First-principles data

RPA+ on r²SCAN's orbitals run on zinc-blende ZnTe, vanadium diffusing interstitially, q = +2, unpaired electrons: 3 (remark: The search reached its limit of time before it had tried every likely hop, so a lower path is likelier than usual; this method missed its lab check) finished: migration barrier in all three dimensions = 1.45 eV
r²SCAN with HSE06 band edges run on sinoite (disilicon dinitride oxide), indium at the silicon position (remark: further charges may be stable) finished: trap level E_t − E_v (0/1−) = 1.46 eV, trap depth E_c − E_t (0/1−) = 5.15 eV
DFT-HSE06 run on MgBr2 (space group P-3m1), (10-10) surface, ending in Br over Mg, from the bulk band edges finished: ionization potential = 8.24 eV
r²SCAN+rVV10 run on InIrSe3 (space group R-3), (2-1-16) surface, ending in Se over Se and In2Ir2Se2 finished: outward relaxation of surface Se atoms relative to the slab center = 0.01 Å
DFT-HSE06 run on X1-lutetium monosilicate(101̄), top layer O, then O, O and Lu, from the bulk band edges finished: electron affinity (EA) = 1.43 eV
DFT-r2SCAN run on tetragonal In₂Sr₄N(103) (space group I4₁/amd, tetragonal), top layer 2 Sr, then In finished: outward relaxation of surface Sr atoms relative to the slab center = -0.10 Å
r²SCAN with HSE06 band edges run on HP3-silicon(IV) sulfide, silicon-site vacancy (remark: further charges may be stable) finished: emission linewidth at 300 K for hole capture by the -1 charge state = 0.65 eV
DFT-r2SCAN run on monoclinic hafnium(IV) oxide, pair made of carbon at the oxygen position and calcium at the hafnium position finished: trap level E_t − E_v (0/1−) = 2.67 eV, trap level E_t − E_v (1−/3−) = 2.91 eV, trap level E_t − E_v (3−/4−) = 3.33 eV
DFT-HSE06 run on tetragonal Zn₂GeSiAs₄(110) (space group I4̄, tetragonal), top layer ZnGeAs₂, then ZnSiAs₂, from the bulk band edges finished: electron affinity (EA) = 3.89 eV
DFT-r2SCAN run on orthorhombic CoWP(100) (space group Pnma, orthorhombic), top layer W, then Co finished: E_vac − E_F = 4.22 eV
DFT-HSE06 run on orthorhombic Ga₆Ba₂O₁₁ (space group Pnnm, orthorhombic), tin at the gallium position, site 2c at 0 0.5 0 finished: trap level E_t − E_v (1+/0) = 4.51 eV, trap depth E_c − E_t (1+/0) = 0.03 eV
RPA+ on HSE06's orbitals run on rock-salt lithium chloride, lithium vacancy (V_Li) diffusion, q = -1 finished: migration barrier for the shortest hop (3.61 Å) = 0.43 eV
DFT-r2SCAN run on magnetite (triiron tetraoxide) (space group Fd3̄m, cubic), (110) facet, top layer a half-occupied layer of FeO₂, then Fe₂O₂ finished: site-projected magnetic moment of the outermost Fe atoms = 3.32 μ_B
r²SCAN with HSE06 band edges run on wurtzite BP (space group P63mc), P on B's site finished: emission FWHM at 300 K for electron capture in charge state +2 = 0.24 eV
DFT-r2SCAN run on trigonal V₂MgAg₂BaO₈(101̄0) (space group P3̄, trigonal), top layer AgO (out of AgVO₂), then VO (out of AgVO₂) and O finished: γ_surf = 0.87 J m⁻²
DFT-HSE06 run on tetragonal MgAs₂(100) (space group I4₁22, tetragonal), top layer As, then 2 Mg, from the bulk band edges finished: ionization potential = 5.91 eV